{"formula": "Sr2OTe", "sg": "P4/nmm", "case": "(110) surface", "xc": "r²SCAN", "surface energy [J/m²]": 0.39}
{"formula": "FeZrSbO6", "sg": "P42nm", "case": "(100) surface", "xc": "r2SCAN+U", "surface energy [J/m²]": 1.30}